Calculated properties

Calculations on diffusion of the N self-interstitial along the Σ13 (510)[001] symmetric tilt grain boundary in rock-salt TiN with DFT-PBEsol (remark: not checked against measurements) yield an energy of the defect at the boundary minus that of the same defect in bulk TiN of -4.30 eV.